Computed values

| Formula | Space group | System | Functional | Remark | Result |
|---|---|---|---|---|---|
| Ba$_6$RuPtPd$_8$Au$_8$ | P2 | - | r2SCAN | - | volume per atom 21 Å^3/atom |
| Na$_2$LiPSe$_4$ | I$\bar{4}$ | (100) face, 10.7-Å-thick slab | AM05 | - | ionization potential 5.2 eV |
| Ti$_6$CoGa$_2$ | P$\bar{6}$2m | neutral point defect $\mathrm{V_{Ti}}$ (13-fold site), 27-atom cell, chemical potentials of the pure elements | PET-OMat-S (machine-learned potential) | - | defect formation energy 2.5 eV |
| WMoIr3Co3 | P-6m2 | Fe substituting for Co, 1 in 9 | PET-OMat-S (machine-learned potential) | - | substitutional energy 0.1 eV |
| Cu$_2$ZnBr$_4$ | I$\bar{4}$2m | (101) face, 5.0-Å-thick slab | HSEsol | - | ionization potential 6.7 eV |
| MgSn$_3$ | I4/mmm | neutral point defect $\mathrm{V_{Sn}}$ (site 2 of 2), 32-atom simulation cell | AM05 | - | DOS near E$_F$ (about ±0.4 eV) 0.517 states/eV per atom |
| Ba$_5$Bi$_2$O$_2$ | P4/mmm | point defect $\mathrm{Se_{Bi}}$ (12-fold site), 1-in-8 replacement | HSE06 | - | computed maximum gap around the Fermi energy 0.584 eV; maximum site-projected spin moment 0.012 μB |
| MgCd$_3$STe$_3$ | P3m1 | (11$\bar{2}$0) face, 4.5-Å-thick slab | N12-SX | - | computed electronic band gap 3.3 eV |
| WSnS$_3$Se | Pmm2 | point defect $\mathrm{Ga_{Sn}}$ (next to 6 S), doped with 25% gallium | LDA | - | DOS near E$_F$ (about ±0.4 eV) 0.384 states/eV per atom |
| Cs2KVCl6 | Fm-3m | - | PBEsol | doubtful: the average over energy may be far from the value at the Fermi level itself, and can even change the other way | DOS near E$_F$ (about ±0.4 eV) 0.412 states/eV per atom |
| Hf$_6$Co$_4$SiGe$_5$ | Cm | - | HSE06 | - | ΔE$_f$ -0.6 eV atom⁻¹ |
| Hf$_5$N$_4$ | I4/m | - | PBEsol | - | volume per atom 13 Å^3/atom |